lead zirconium titanium oxide (Pb3Zr2TiO9) in Cm, #8, Ag substituting for Pb (7-fold site), 1 in 9 by LDA -> cell spin magnetic moment 1 Bohr magnetons, maximum local spin moment 0.283 Bohr magnetons
wurtzite zinc(II) selenide, Cr substituting for Zn, 1 in 18 by TASK -> cell spin magnetic moment 4 Bohr magnetons, maximum local spin moment 3.604 Bohr magnetons
Li3SbS3 in R-3, Mg substituting for Sb, 1 in 4 by LDA (remark: doubtful) -> cell spin magnetic moment 0.452 Bohr magnetons, maximum local spin moment 0.056 Bohr magnetons
Hf3S4Se2, V substituting for Hf in a sheet, 1 in 12 by r2SCAN+D3(BJ) -> cell spin magnetic moment 1 Bohr magnetons, maximum local spin moment 1.080 Bohr magnetons
W2SSeTe2 in P3m1, neutral W vacancy (next to 3 S and 3 Se), 24-atom cell by r2SCAN (remark: doubtful: the moment doesn't fit the electron count, so bands are partly filled on this k-mesh) -> cell spin magnetic moment 0.554 Bohr magnetons, maximum local spin moment 0.056 Bohr magnetons
ordered Ge0.5Si0.5O2 in Cm, #8, B substituting for Ge, 16.7% B by r2SCAN -> cell spin magnetic moment 1 Bohr magnetons, maximum local spin moment 0.394 Bohr magnetons
ordered CsCl0.75Br0.25 in I4/mmm, #139, neutral missing Cs atom (next to 2 Br and 4 Cl), 32-atom cell by LDA (remark: doubtful: the moment doesn't fit the electron count, so bands are partly filled on this k-mesh) -> cell spin magnetic moment 0.753 Bohr magnetons, maximum local spin moment 0.119 Bohr magnetons
HfCrRuAl intermetallic in F-43m, #216, neutral missing Ru atom, 32-atom cell by LDA (remark: doubtful: the moment doesn't fit the electron count, so bands are partly filled on this k-mesh) -> cell spin magnetic moment 25.62 Bohr magnetons, maximum local spin moment 2.820 Bohr magnetons